DFT results

Calculations on the reaction Ru(dmbd)(CO)3 → Ru(dmbd)(CO)2* + CO (Ru(dmbd)(CO)3 = tricarbonyl(2,3-dimethylbutadiene)ruthenium) on 2×1-reconstructed Si(100) with both atoms of each dimer terminated by one H apiece (1.18 nm² periodic slab model) with rev-vdW-DF2//r²SCAN+rVV10 (remark: r2SCAN+rVV10 missed its lab check on barriers) yield an activation barrier (from the adsorbed state) of 1.64 eV and a transition-state energy (relative to the separated reactants) of 1.13 eV.

Calculations on the reaction O-Hf(NEtMe)3* + MeNH2 → O-Hf(NHMe)(NEtMe)2* + HNEtMe (co-reactant's ligand exchange; following O-H* + Hf(NEtMe)4 → O-Hf(NEtMe)3* + HNEtMe; the grafted Hf is bonded to one O and one OH of the surface) on alpha-cristobalite SiO2 (101) surface, single silanol coverage 4.9 /nm² (1.63 nm² simulation cell) with ωB97M-V//r²SCAN+rVV10 (remark: r2SCAN+rVV10 missed its lab check on barriers; a barrierless path may exist; a lower path may exist) yield an activation barrier (from the adsorbed state) of 1.16 eV and a transition-state energy (relative to the separated reactants) of 0.42 eV.

With HSE06-D3(BJ)//r²SCAN+rVV10, we obtain for the reaction SiCl3* + H* → SiCl2* + HCl(g) (elimination from an adsorbed fragment; the group's Cl leaves with the other site's H, and its Si atom bonds to that site) at two bonded surface atoms (Ge-SiCl3 and Ge-H) on otherwise H-passivated Si(110) surface (computational cell spanning 1.25 nm^2) (remark: not checked against measurements; the saddle may be that of another motion) an activation barrier of 2.60 eV and a reverse barrier (from the adsorbed products) of 0.44 eV.

With rev-vdW-DF2//r²SCAN+rVV10, we obtain for the reaction OH* + EtOH → OEt* + H2O (EtOH = ethanol) on TiN(111) capped by 1 ML O in the next-layer N positions, with one in three O bearing H (0.93 nm² periodic slab model) (remark: r2SCAN+rVV10 missed its lab check on barriers) an activation barrier (from the adsorbed state) of 2.35 eV and a transition-state energy (relative to the separated reactants) of 1.61 eV.

With optB88-vdW//r²SCAN+rVV10, we obtain for the reaction O-H* + Ru(chd)(CO)3 → O-Ru(CO)3(chd·H)* (Ru(chd)(CO)3 = tricarbonyl(1,3-cyclohexadiene)ruthenium) on amorphous TiO2 with 4.1 OH per nm² (1.46 nm² cell) (remark: r2SCAN+rVV10 missed its lab check on barriers; one patch of a glass that a learned potential made) an activation barrier (from the adsorbed state) of 0.90 eV and a transition-state energy (relative to the separated reactants) of -0.22 eV.

With optB88-vdW//r²SCAN+rVV10, we obtain for the reaction C5H7O2* + H2 → Hacac + H* at a full inhibitor layer of acetylacetone (enol) (bound by Hacac + NH2* → C5H7O2* + NH3; 3.4 per nm²) on a-Si3N4 slab terminated by NH2 (4.3 nm⁻²) and NH (4.3 nm⁻²) (1.16 nm² periodic slab model) (remark: r2SCAN+rVV10 missed its lab check on layers' densities and losses; a higher saddle may lie on the way; its edge-sharing tetrahedra may be unusually reactive; one patch of a glass that a learned potential made; the slab has a lower form) an activation barrier (from the adsorbed state) of 2.09 eV and a transition-state energy (relative to the separated reactants) of 1.98 eV.

Calculations on the ligand transfer F* + GaCl3 → Cl* + GaFCl2, which hands Cl to a top Hf atom (originally bonded to 5 F and 3 O) on fluorinated (-111) facet of m-HfO2 carrying 18.3 F per square nanometre (in-plane supercell area: 1.31 nm2) with HSE06-D3(BJ)//r²SCAN+rVV10 (remark: r2SCAN+rVV10 missed its lab check on barriers; a higher saddle may lie on the way; other bonds change too; the starting site has a lower form; the surface is metastable, as it has a lower form) yield an activation barrier (from the adsorbed state) of 0.70 eV, a transition-state energy (relative to the separated reactants) of -0.34 eV, a reverse barrier (from the adsorbed products) of 0.33 eV and an overall barrier (largest rise from any state to a later one, desorption included) of 1.75 eV.

Calculations on the reaction phenol → C6H5O* + H* (by C-H scission) on bare Ru(0001) (1.01 nm² cell) with rev-vdW-DF2//r²SCAN+rVV10 (remark: r2SCAN+rVV10 missed its lab check on barriers) yield an activation barrier (from the adsorbed state) of 0.83 eV and a transition-state energy (relative to the separated reactants) of -1.65 eV.